Computed values

The reaction Si-O + NH3 → Si-NH2 + H-O of one molecule with one Si-O bond in low-density a-SiO2 (a single typical 1.63 Å bond between the attacked Si (bound to 4 O) and the leaving O (bound to 2 Si, bond angle 127°)) was studied in r2SCAN+rVV10 (remark: the glass is a bond-switching model), where its ZPE(TS) − ZPE(free gas) − ZPE(empty glass) equals 0.02 eV and its ZPE(products) − ZPE(free reactant molecule) − ZPE(empty glass) equals 0.08 eV.

The reaction Zn-O + NH3 → Zn-NH2 + H-O of one molecule with one Zn-O bond in amorphous InGaZnO4 (at one 1.97 Å bond picked for a low transition state, with the attacked Zn bonded to 5 O, and the leaving O to 2 Zn, 1 Ga and 1 In at angles of 91°, 104° and 148° to the bond) was studied in r2SCAN+rVV10 (remark: a learned potential made the glass; other bonds change too; the attacked bond doesn't fully break; includes a lasting rearrangement of the glass; a higher saddle may lie on the way), where its ZPE(TS) − ZPE(free gas) − ZPE(empty glass) equals 0.08 eV.

The reaction Ta-O + H2S → Ta-SH + H-O of one molecule with one Ta-O bond in amorphous Ta2O5 (at one 2.02 Å bond picked as typical, with the attacked Ta bonded to 6 O, and the leaving O to 2 Ta at an angle of 167° to the bond) was studied in r2SCAN+rVV10 (remark: a learned potential made the glass; the attacked bond doesn't fully break), where its ZPE(TS) − ZPE(free gas) − ZPE(empty glass) equals 0.04 eV.

The reaction Si-Si + H2S → Si-SH + H-Si of one molecule with one Si-Si bond in a-SiC:H (42 at.% H, Si40C44H60) (at one 2.21 Å bond picked for a low transition state, with the attacked Si bonded to 1 H, 2 C and 1 Si, and the leaving Si to 3 C and 1 Si at angles of 88°, 100° and 115° to the bond) was studied in r2SCAN+rVV10 (remark: the glass is a bond-switching model; other bonds change too; the attacked bond doesn't fully break), where its ZPE(TS) − ZPE(free gas) − ZPE(empty glass) equals 0.00 eV and its ZPE(products) − ZPE(free reactant molecule) − ZPE(empty glass) equals 0.11 eV.

Within r2SCAN+rVV10, the reaction Si-O + H2S → Si-SH + H-O of one molecule with one Si-O bond in amorphous silicon oxyfluoride (SiOF) whose F atomic fraction is 7% (represented by Si36F8O68) (scission of one 1.63 Å bond chosen for its low-energy product, with 4 O around the attacked silicon and 2 Si subtending 128° at the leaving oxygen) (remark: the glass is a bond-switching model; rough, as the saddle's unstable mode wasn't resolved) is found to have a ZPE(TS) − ZPE(free gas) − ZPE(empty glass) of 0.14 eV.

Within r2SCAN+rVV10, the reaction Si-O + HBr → Si-Br + H-O of one molecule with one Si-O bond in SiOCN (amorphous, 11 at% H, model formula Si40O40N18C10H14) (Si–O scission at a site chosen as representative, 1.61 Å bond, target Si bound to 2 O, 1 N and 1 C, leaving-group O shared by 2 Si with a bridging angle of 152°) (remark: the glass is a bond-switching model; the attacked bond doesn't fully break) is found to have a ZPE(TS) − ZPE(free gas) − ZPE(empty glass) of 0.13 eV and a ZPE(products) − ZPE(free reactant molecule) − ZPE(empty glass) of 0.14 eV.

Within r2SCAN+rVV10, the reaction Si-H + H2 → Si-H + H2 of one molecule with one Si-H bond in a-SiCN:H with 21 at.% H (modeled as Si46N32C26H28) (Si–H 1.49 Å, one bond taken as typical, target Si bearing 1 H, 2 N and 1 C, outgoing H linked to 1 Si) (remark: the glass is a bond-switching model; other bonds change too; this glass's gap and easiest reactions may be those of defects) is found to have a ZPE(TS) − ZPE(free gas) − ZPE(empty glass) of 0.08 eV.

The reaction Ge-O + HCl → Ge-Cl + H-O of one molecule with one Ge-O bond in a-GeO2 (attack on the Ge of an GeO4 unit at one 1.75 Å bond chosen for a low saddle point, leaving O shared by 2 Ge with a bridging angle of 128°) was studied in r2SCAN+rVV10 (remark: a learned potential made the glass; other bonds change too; the highest of 2 saddles; rough, as the saddle's unstable mode wasn't resolved; a higher saddle may lie on the way), where its ZPE(TS) − ZPE(free gas) − ZPE(empty glass) equals 0.13 eV.

Within r2SCAN+rVV10, the reaction Si-OH + CH3OH → Si-OCH3 + H2O of one molecule with one Si-OH bond in Si36O75H6 model of amorphous SiO2 with a 1:6 OH-to-Si ratio (one 1.61 Å bond chosen for a low-energy saddle point, first coordination shell 4 O around the attacked Si and 1 H + 1 Si around the leaving O, whose bond angle is 121°) (remark: the glass is a bond-switching model; the highest of 2 saddles; includes a lasting rearrangement of the glass) is found to have a ZPE(TS) − ZPE(free gas) − ZPE(empty glass) of -0.03 eV.

Within r2SCAN+rVV10, the etch step Cl(g) → Cl (on the site's own Si), with the surface's Ge-Si parted (the first reaction of Cl• near the Si-Si back bond of (*Ge)(*Si)SiCl2; once the site has reacted with 1 Cl2; Ge in place of one of the site's Si neighbours) on Si(100)-(2×1):Cl with one Cl per dimer atom (A_cell = 1.18 nm²) (remark: includes the strain of a crowded layer; without the halogen atom's spin-orbit coupling) is found to have a zero-point energy correction to the TS energy with respect to the isolated reactants of 0.01 eV, a ΔZPE for reactant adsorption of 0.01 eV and a zero-point term in the energy of reaction, referenced to the separated reactants of 0.05 eV.

Within r2SCAN+rVV10, the reaction Nb-O + H2S → Nb-SH + H-O of one molecule with one Nb-O bond in a-Nb2O5 (a single typical 2.01 Å bond between the attacked Nb (bound to 5 O) and the leaving O (bound to 2 Nb, bond angle 141°)) (remark: a learned potential made the glass; the attacked bond doesn't fully break) is found to have a ZPE(TS) − ZPE(free gas) − ZPE(empty glass) of 0.02 eV and a ZPE(products) − ZPE(free reactant molecule) − ZPE(empty glass) of 0.14 eV.

The reaction Ti-O + CH3OH → Ti-OCH3 + H-O of one molecule with one Ti-O bond in a-TiO2 (attack on the Ti of an TiO5 unit at one 2.08 Å bond chosen for a low saddle point, leaving O shared by 2 Ti with a bridging angle of 143°) was studied in r2SCAN+rVV10 (remark: a learned potential made the glass; other bonds change too; the attacked bond doesn't fully break), where its ZPE(TS) − ZPE(free gas) − ZPE(empty glass) equals -0.01 eV and its ZPE(products) − ZPE(free reactant molecule) − ZPE(empty glass) equals 0.08 eV.

The reaction Zn-O + H2 → Zn-H + H-O of one molecule with one Zn-O bond in a-Zn2SiO4 (at one 2.01 Å Zn–O bond chosen for a low-energy product, with the attacked Zn bonded to 5 O and the leaving O bonded to 1 Si and 2 Zn at 95° and 140° to the bond) was studied in r2SCAN+rVV10 (remark: a learned potential made the glass; other bonds change too; reducing the cations instead may be far more favourable), where its ZPE(TS) − ZPE(free gas) − ZPE(empty glass) equals 0.11 eV and its ZPE(products) − ZPE(free reactant molecule) − ZPE(empty glass) equals 0.22 eV.

Within r2SCAN+rVV10, the reaction Y-O + NH3 → Y-NH2 + H-O of one molecule with one Y-O bond in amorphous Y2O3 (at one 2.16 Å bond picked as typical, with the attacked Y bonded to 6 O, and the leaving O to 4 Y at angles of 87°, 100° and 105° to the bond) (remark: a learned potential made the glass; other bonds change too; the attacked bond doesn't fully break; includes a lasting rearrangement of the glass) is found to have a ZPE(TS) − ZPE(free gas) − ZPE(empty glass) of 0.01 eV.

Within r2SCAN+rVV10, the reaction S-S + CH3OH → S-OCH3 + H-S of one molecule with one S-S bond in amorphous GeS2 (at one 2.05 Å bond picked as typical, with the attacked S bonded to 1 S and 1 Ge, and the leaving S to 1 S and 1 Ge at an angle of 93° to the bond) (remark: a learned potential made the glass; the highest of 2 saddles) is found to have a ZPE(TS) − ZPE(free gas) − ZPE(empty glass) of -0.05 eV.